First-principles data

Calculations on MgBa2S3 (No. 71) with SOGGA11 yield a formation energy from the elements of -1.60 eV per atom.
Calculations on Al5In2N4As3 (No. 8) with AM05 (remark: doubtful: it includes the strain energy of another functional's geometry) yield a formation energy from the elements of -0.52 eV per atom.
With SCAN+rVV10, we obtain for BaB2ZrS3O3 (No. 1) a formation energy from the elements of -2.29 eV per atom.
Calculations on WP2 (C2/m) with r2SCAN yield a formation energy from the elements of -0.38 eV per atom.